Computed values

| crystal | symmetry | method | result |
|---|---|---|---|
| Nb5Ir | Cmmm | DFT-r2SCAN | density of states at the Fermi level 0.71 per eV per atom |
| Hf2RhIr | Pmmn | DFT-r2SCAN | interband contribution to ε2 at 3 eV 11; interband contribution to ε2 at 5 eV 13 |
| C4H5CdClN2O3 | P21/c | r2SCAN+rVV10 | occupation n_4d per Cd atom 10; occupied Cd 4d band center relative to the valence band maximum -6.06 eV; occupation n_2p per C atom 2.6; occupied C 2p band center relative to the valence band maximum -4.44 eV; occupation n_2p per O atom 4.9; occupied O 2p band center relative to the valence band maximum -3.17 eV |
| C6H18Mn2O16 | P-1 | r2SCAN+U+rVV10 shifted to the HSE06 gap | refractive index at 589 nm for light polarized at 22° to a 1.52; refractive index at 589 nm in a direction 37° from the b axis 1.59; refractive index n for 589 nm light polarised at 17° to the c axis 1.67 |